Calculated properties

compound  symmetry  system  method  remark  ⁶⁷Zn quadrupolar coupling constant CQ [MHz]  Voronoi spin population of the atom [electrons]
zinc(II) oxide  -  interstitial N atom, charge +2, spin 1/2, about Cs symmetry, nucleus: Zn with 4 O at 1.93 to 2.15 Å, 2.88 Å from the atom with the most spin, mean of 2 alike  r2SCAN on HSE06 geometries  this charge is never the stable one  33.8  0.009
IGZO  P2/m, No. 10  Al–F defect pair (Al_Ga–F_i), Ga and Zn ordered in rows, charge +2, spin 3/2, about C1 symmetry, nucleus: Zn with 4 O at 1.94 to 2.00 Å, 4.23 Å from the atom with the most spin  DD-PBE0 on HSE06 geometries  -  -6.96  0.001